Calculated properties

We ran r²SCAN on BaSr₂Si₆ (R-3, rhombohedral) and found that its N(E) within ~0.4 eV of EF is 0.205 states/eV per atom, its modulus of rigidity (Hill average) is 38.76 GPa, its isotropic Young's modulus in the Voigt–Reuss–Hill (VRH) scheme is 95.29 GPa, its highest zone-center phonon frequency of the computed cell is 411.8 cm⁻¹, its energy relative to the composition-weighted average of BaSi₂ and SrSi₂ in their P-3m1 forms is 6.031 meV/atom and its Poisson's ratio from the Hill-averaged bulk and shear moduli is 0.229.
When Rb₂SrPb₂Se₄ (C2/m, monoclinic) is calculated with PBEsol, the average volume per atom is 33.6 A^3/atom.